Fe5Co6Ga in Cmmm, No. 65 was studied in DFT (r2SCAN), where its lowest q = 0 optical phonon frequency ν_opt (minus sign if imaginary) equals 138.3 cm-1.
Within SevenNet-0 (machine-learned potential), Cu8Pb in I4/mmm is found to have a bulk modulus K of 104 GPa.